Computed values

When the (100) surface of CaMnCoP2 (I-4m2) (3.8 Å film) is calculated with PW91 (remark: doubtful), the work function is 4.0 eV.
When the (100) surface of HfTiGeSi3 (C2) (8.6 Å film) is calculated with GGA-PBE, the work function is 4.1 eV.
We ran GGA-PBEsol on a (001)-oriented NiCoFe$_2$ surface (Cmcm, no. 63) (6.2 Å thick film) and found that its work function is 4.9 eV.
When a (110)-oriented CoFe$_2$Mn$_2$ surface (C2/m, no. 12) (11.1 Å thick film) is calculated with optB86b-vdW, the work function is 4.6 eV.
When a (11-20)-oriented NiPdCo surface (P3m1, no. 156) (5.2 Å thick film) is calculated with revPBE, the work function is 4.1 eV.
When a (11-20)-oriented ordered Zr$_{0.5}$Ti$_{0.5}$N surface (P-6m2, no. 187) (6.1 Å thick film) is calculated with PW91, the work function is 3.5 eV.
We ran rev-vdW-DF2 on a 2D form of SnPbGeTe$_4$ (R3m, no. 160) (layer count 1) (remark: doubtful) and found that its work function is 5.4 eV.
We ran r²SCAN on a 2D form of Sn$_2$GeTeSe$_5$ (remark: doubtful) and found that its work function is 5.3 eV.